Task: estimate the r2SCAN+D4, averaged at 300 K result for Cd2Cl2Se [P-3m1].
Answer: ⟨mh*⟩ 1.31 m_0

Task: estimate the r2SCAN result for BCNiY [P4/nmm].
Answer: E_f -0.60 eV/atom

Q: What does r2SCAN+rVV10 give for Ge2SeTe [R3m]?
A: The crystallographic density Dx is 5.61 g/cm^3 and the E_coh per atom is 3.47 eV/atom.

Q: What does DD-r2SCANH give for Ca5HP3 [P6_3/mcm]?
A: The theoretical band gap Eg is 1.59 eV.